According to HSE, Ti2NbW3N6 (R3) (remark: doubtful: it includes the strain energy of another functional's geometry) has an E_form of -0.8 eV/atom.

According to AM05, PdAuO2 (P63/mmc) has an atomic volume of 14 A^3/atom.